Computed values

rhombohedral Sc4In3N7 (R-3m, #166), 43% unlike-species pairs, R-3m ordering by DFT-PBE => computed band gap 1.25 eV
cubic InAlO3 (Pm-3m, #221), same cell size and shape as YAlO3 by WC => computed band gap 0.00 eV
rhombohedral PbSiS3 (R3c, #161), uniaxial strain ε = -1% along [0001] by WC => computed band gap 1.29 eV
orthorhombic TiVSi4 (Amm2, #38), uniaxial strain ε = +1.5% along [001] by DFT-PBE => computed band gap 0.00 eV